{"compound": "Cu3Sn", "space_group": "P63/mmc", "system": "Zn substituting for Sn, 1 in 6", "method": "r²SCAN", "density of states within about 0.4 eV of the Fermi level [states/eV per atom]": 0.274}
{"compound": "KNa2AsO4", "space_group": "I-42m", "system": "(100) surface, 14.3 Å film", "method": "GGA-PBEsol", "calculated smallest direct gap [eV]": 3.207}
{"compound": "CeO2", "space_group": "I4/mmm", "system": "H_O, +1.6% biaxial strain in the (001) plane, 1/16 doping", "method": "GGA-PBE", "net spin moment of the cell [μB]": 1, "largest spin moment on one atom [μB]": 0.191}
{"compound": "alpha-NiS(10-10) slab", "space_group": "P63/mmc", "system": "14.9 Å thick layer", "method": "WC", "density of states within about 0.2 eV of the Fermi level [states/eV per atom]": 0.737}